First-principles data

formula	space group	system	functional	remark	result
Mn substituting for Ti at the (101) twin boundary in C54 TiSi2	-	1.24 solute atoms per nm², with a the shortest axis and c the longest	PBEsol	the functionals differ on the solute's moment	magnetic moment of the Mn impurity 0.00 μB
cubic Zn4SeS3	P-43m	B interstitial defect, alloy with an ordered atomic arrangement	HSE06	a lower state may be missing; the host's gap may be too narrow; this method missed its lab check	(+/3+) transition level above the valence band 1.20 eV; (+/3+) transition level below the conduction band 1.84 eV; (0/+) donor level above the valence band 1.91 eV; (0/+) donor level below the conduction band 1.12 eV; (−/0) acceptor level above the valence band 2.60 eV; (−/0) acceptor level below the conduction band 0.43 eV
SiH4 adsorption on CoSi(100) terminated by both Co and Si, bearing 1.9 preadsorbed ethylcyclopentadienyl ligands per nm²	-	A = 1.56 nm²	rev-vdW-DF2	this method missed its lab check on clean surfaces; it may split as it lands	energy of adsorption (negative = exothermic) -1.21 eV
F-adsorbed Au(111) (θ = 13.7 F/nm², initially adsorbate-free surface)	-	reaction 1/2 F2(g) → F(surface), cell area 0.87 nm²	RPBE//r2SCAN+rVV10	r2SCAN+rVV10 missed its lab check; a rebuilt layer, which a real surface needn't reach	cumulative average reaction energy up to this coverage, starting from zero -1.30 eV; average reaction energy from 10.3 per nm² to this coverage -1.24 eV
hydroxylated anatase TiO2(001), with 4.7 terminal OH per nm²	-	C atom (bonded to H, C and N; 1.2 Å above the adsorbate-free surface's top heavy atom) of intact adsorbed imidazole, coverage 0.78 per nm²	r2SCAN+rVV10	the real surface's full reconstruction is left out	carbon–hydrogen bond length 1.08 Å; d(C–C) 1.36 Å; carbon–nitrogen bond length 1.38 Å
zinc-blende indium phosphide	F-43m	complex of substitutional Si on the In site and substitutional C on the P site, charge 0, C3v symmetry, local vibrational mode: the 3rd highest of 6 found about its light atoms, 2-fold degenerate	RPBE at r2SCAN's lattice	further local modes may be missing	harmonic vibrational frequency (64-site supercell, single k-point) 370 1/cm
mixed H/Br-terminated Ge(110), made from the one-H-per-top-Ge-atom surface by replacing 0.7 H per nm² with Br	-	reaction H(surface) + 1/2 Br2(g) → Br(surface) + 1/2 H2(g), cell area 1.36 nm²	HSE06//r2SCAN+rVV10	r2SCAN+rVV10 missed its lab check on metals	cumulative average reaction energy up to this coverage, starting from zero -1.22 eV
4H-silicon carbide	-	substitutional Cd on the C site, 4H, C(h) site, neutral charge state, 2 unpaired electrons, defect concentration 1×10²⁰ cm⁻³, directionally averaged	HSE06 (partly with r2SCAN force constants) + T-matrix and Boltzmann transport	the same calculation in r2SCAN missed its lab check; leaves out scattering by the defect's spin or reorientation; from a small supercell, whose images affect the defect strongly	κ_L (300 K, defect mass perturbation only) 168 W/m-K; phonon thermal conductivity at 300 K with defect-induced force-constant changes but no mass difference 182 W/m-K
an N vacancy with added 2 H near the interface of Si3N4 on Si(001)	-	0.3 Å into the amorphous Si3N4 from interface 1	HISS	one site in one model; a metastable level in HSE06; the passivant doesn't stay bonded at the defect; a nearby site is lower; a lower state of another sort isn't counted; includes a wider rearrangement of the stack; the same calculation in HSE06 missed its lab check	thermodynamic transition level ε(0/-1) relative to the Si valence band maximum 0.32 eV
RuAl	Pm-3m	randomly placed Ta atoms on Al sites, 2.8 per 100 lattice sites, or 6% of the Al sites, atoms at rest, averaged over directions	r2SCAN + Kubo-Greenwood on PBEsol geometries	-	residual resistivity ρ_0 11.2 micro-ohm cm; residual resistivity per unit defect concentration 4.0 μΩ cm per % of sites
O vacancy with added H and Cl near the interface of SiO2 on Si0.75Ge0.25(001) strained to Si	-	distance from interface 1 into the Si0.75Ge0.25: 0.3 Å	HISS	one site in one model; not checked against measurements	ΔE_b (positive if bound) vs. free H and Cl atoms, charge 0 in both initial and final states 5.54 eV; binding energy (positive if bound) relative to a free H atom and a free Cl atom (Fermi level at the VBM of Si0.75Ge0.25) 5.54 eV; binding energy (positive if bound) relative to a free H atom and a free Cl atom (Fermi level at mid-gap of Si0.75Ge0.25) 5.54 eV; binding energy (positive if bound) relative to a free H atom and a free Cl atom (Fermi level at the CBM of Si0.75Ge0.25) 5.54 eV
a-In–Ga–Zn–O with cation ratio In:Ga:Zn = 10:1:1	-	In atom (bonded to 5 O; to 6 O without the defect; 3.87 Å from the defect) at interstitial H (charge -1; as H on metal; nearest metals In at 1.7 Å, Zn at 2.2 Å, Ga at 3.0 Å, In at 3.1 Å and In at 3.5 Å)	r2SCAN	not checked against measurements; a learned potential made the glass; usually not the lowest form at this charge; includes a lasting rearrangement of the glass; without the cell's charged background, about 0.2 eV higher per unit of positive charge; with the core hole its sign may differ	initial-state indium 1s core-electron binding energy minus its mean value in the film without defects 0.06 eV; initial-state chemical shift of the In 1s XPS binding energy from the same atom's defect-free value -0.15 eV
hydrogen interstitial defect in a-In-Si-O, In/Si = 14/1	-	q = +1, hydroxyl site: O coordinated by In (2.10 Å), In (2.14 Å), next O 1.72 Å away from H	r2SCAN	a learned potential made the glass; this method's wavenumbers just missed their lab check	harmonic O–H bond-stretching wavenumber 3218 1/cm; interatomic distance of the O–H bond 0.990 Å; Bader charge of H 0.62 e
step SiH4* + Cl* → SiH3* + HCl* on Mo(321) with a preadsorbed Cl coverage of 7.2 nm⁻²	-	A = 1.11 nm²	optB88-vdW//rev-vdW-DF2	not checked against measurements; an adsorbed state may be short-lived; it may split as it lands	surface reaction energy ΔE, each adsorbate in its own cell 0.53 eV
a-In–Ga–Zn–O with cation ratio In:Ga:Zn = 1:4:1	-	13 O atoms (those within 4 Å of the defect) at an O vacancy holding one H (charge -1; as H on metal; the missing O was bonded to 3 Ga; nearest metals Ga at 1.5 Å, Ga at 2.1 Å, Ga at 2.4 Å, Ga at 3.7 Å and Ga at 3.8 Å)	r2SCAN	not checked against measurements; a learned potential made the glass; metals trap two of the electrons, and in HSE06 such forms are almost never as stable as charge +1; without the cell's charged background, about 0.2 eV higher per unit of positive charge	average initial-state O 1s BE shift vs. the same atoms in the defect-free cell 0.00 eV
Si on Hf's site near the interface of HfO2/SiO2 on Si(001)	-	0.2 Å into the amorphous SiO2 from interface 3, the second interface of SiO2 with HfO2, at a site bonded to 6 O	HSE06	one site in one model; shallow levels aren't counted	charge state stable for all Fermi levels in the Si band gap 0.00 e
a-In–Ga–Zn–O with cation ratio In:Ga:Zn = 2:3:1	-	O atom (bonded to 3 Ga at 1.91 to 1.96 Å), undefected host, quenched structure no. 4	HSE06 on r2SCAN geometries	such values missed their lab check; a learned potential made the glass; the sign means little, as η is near 1	nuclear quadrupole coupling constant C_Q of ¹⁷O 4.32 MHz
ZrCl4 adsorbed on GaN(10-10), with one F on each top Ga and one H on each top N	-	coverage 1.01 per nm², reacted: ZrFCl4 (with F from the surface, on F and Ga)	r2SCAN+rVV10	not checked against measurements; other products may be lower	adsorption energy with surface reaction, referenced to the gas-phase molecule (exothermic negative) -1.71 eV
ScF3(100) at its fivefold site	-	ligand transfer F* + BCl3 → Cl* + BFCl2, which hands Cl to a top Sc atom (originally bonded to 5 F; already with 1 Cl in place of as many F), 1.62 nm² cell	r2SCAN+rVV10	not checked against measurements	adsorption energy before reaction (negative if bound) -1.40 eV; reaction energy with the surface in its lowest-energy configuration found, separated reactants to separated products -0.30 eV
Al at the coincidence interface of Mo(110) with Ti(0001)	-	one solute atom per 1.05 nm², matched at 15:14 surface cells, rotated by 0.4°, Ti strained by 1.4% and -0.6%	r2SCAN	not checked against measurements; an idealized interface, with no sites tried inside the Ti; the partner has distorted; a lower, rearranged form isn't counted; may depend strongly on the coverage; the host has moments that may be an artifact	free-surface segregation energy E_seg (substitutional site in bulk Mo → Ti fracture surface, negative if bound) 0.59 eV
free-standing (001) slab of polar orthorhombic (Pca21) Hf0.5Zr0.5O2 with 8 cation layers	-	in-plane cell relaxed, areas from the as-cut cell, no adsorbates, polar axis along [001], Hf and Zr on alternating planes, faces identified by the as-cut polarization	r2SCAN+rVV10	not checked against measurements; the film left that phase as it relaxed, and what it became depends on the search	slab energy in excess of the bulk crystal divided by the total area of both surfaces 1.641 J/m²; energy with respect to the bulk monoclinic (P21/c) phase 378.0 meV per cation
near-interfacial V_O defect with one S atom added, a-La2O3 on a-SiO2	-	d_int = 0.5 Å (in a-La2O3, from interface #1)	HISS	one site in one model; the glass itself may hold the carrier; includes a wider rearrangement of the stack; its depth differs with its charge; the same calculation in HSE06 missed its lab check	0/-2 trap level above the valence band edge of amorphous La2O3 4.68 eV
amorphous-phase InGaZnO4	-	In atom (bonded to 5 O; 3.20 Å from the defect) at an O vacancy with one H 2.2 Å away (charge -1; as H on metal; the missing O was bonded to 1 In, 1 Ga and 1 Zn; the metals nearest to the vacant site are In at 1.6 Å, Ga at 1.7 Å, Zn at 2.5 Å, Zn at 2.7 Å and Ga at 3.7 Å)	LAK on r2SCAN geometries	such values missed their lab check, which had only other elements; a learned potential made the glass; metals trap two of the electrons, and in HSE06 such forms are almost never as stable as charge +1	¹¹⁵In C_Q -222 MHz
NH2/NH-terminated β-Si3N4(0001) (6.0 NH2 nm⁻², 6.0 NH nm⁻²)	-	band of the antisymmetric deformation of CH3 bonded to C (mixed with the umbrella of CH3 bonded to O; antisymmetric deformation of CH3 bonded to O; 5 modes per cell) at the reacting site after the step N-H* + Hf(MeCp)2Me(OMe) → N-Hf(MeCp)2(OMe)* + CH4, simulation cell of 1.5 nm²	PBEsol	not checked against measurements; the product may have lower forms	IR intensity per cell from the dynamic dipole normal to the surface 13 km/mol
AlH(N(CH3)2) adsorption on Al-terminated Ni2Al3(10-11)	-	-	r2SCAN+rVV10//rev-vdW-DF2	the same calculation in rev-vdW-DF2 missed its lab check	formation energy w.r.t. Al(s) + CH4(g) + NH3(g) + H2(g) 0.41 eV
cubic OsAl	Pm-3m	free-standing wire, 0.59 nm across and running along [100],, 6 atoms/cell, cell formula Al3Os3	r2SCAN	not checked against measurements; magnetic here, unlike the bulk, perhaps spuriously	E − E_bulk per atom at 0 K 1.743 eV/atom; energy relative to bulk, normalised to the nominal surface area (T = 0 K) 3.04 J/m²
hydroxylated monoclinic ZrO2(-111), with 4.5 bridging OH per nm²	-	C atom (bonded to 2 C and 2 Co) of intact adsorbed dicobalt hexacarbonyl tert-butylacetylene, coverage 0.75 per nm²	HSE06 ΔSCF on r2SCAN+rVV10 geometries	its lab check passed, but had no case like this; at best metastable, as a reacted form is lower; less sure, as electrons probably drifted into a level that the hole pulls down	C 1s core ionization energy (relative to the vacuum level of the surface with no adsorbate, calibrated using one experimental peak) 289.63 eV
a-In–Ga–Zn–O with cation ratio In:Ga:Zn = 4:1:1	-	In atom (bonded to 6 O at 2.08 to 2.23 Å), undefected host, quenched structure no. 5	r2SCAN	such values missed their lab check, which had only other elements; a learned potential made the glass	¹¹⁵In C_Q 180 MHz; electric-field-gradient (EFG) asymmetry η 0.48
c-silicon	-	complex of a Mn interstitial defect and substitutional Ga, charge +1, spin 5/2, about C3v symmetry, nucleus: Si with 3 Si at 2.35 to 2.40 Å, 1 Ga at 2.49 Å and 1 Mn at 2.71 Å, 2.71 Å from the atom with the most spin, mean of 3 alike	HSE06	the isotropic part lacks core polarization	isotropic HFCC of ²⁹Si -5.45 MHz; A_dip(²⁹Si) (A∥ = A_iso + 2A_dip) -1.58 MHz
the gas-phase ligand exchange Sn(CH3)4 + SiH2Cl2 → Sn(CH3)3Cl + SiH2ClCH3	-	-	ωB97X-D3(BJ)	-	Δ‡S at 298 K and 1 bar (singlet PES, referenced to separated reactants) -183.8 J/(mol K); change in zero-point energy on going from the free reactants to the singlet transition state 9.5 kJ/mol
SiHCl3 adsorbed on the Si-terminated (111) face of CoSi2 after preadsorption of 1.8 PF3 species per nm²	-	A = 1.12 nm²	rev-vdW-DF2	-	net charge of the adsorbed species by Bader analysis -0.03 e; adsorption-induced work function shift Δφ -0.33 eV; ω_max of the adsorbate (harmonic) 2236 1/cm
hydrogen interstitial defect in a-In-Ti-O, In/Ti = 5/1	-	N = 155 atoms, sample 3	HSE06 (relaxed in HSE06)	a learned potential made the glass; not checked against measurements; the RPA puts such levels lower in energy	(+1/-1) transition level below the conduction band minimum (most stable site for each charge state, hydride only for charge -1) -0.89 eV; energy separation E_C − E_T for the +1/-1 transition between the lowest-energy sites of the two charge states -0.47 eV